Simulation summary

r2SCAN on HSE06 geometries predicts that Ca_Ga–Fe_Ga in gallium mononitride (charge 0, spin 2, about Cs symmetry) has a net unpaired spin on all calcium atoms combined of 0.00 electrons, a net unpaired spin on all iron atoms combined of 3.40 electrons, a net unpaired spin on all gallium atoms combined of 0.14 electrons and a net unpaired spin on all nitrogen atoms combined of 0.46 electrons.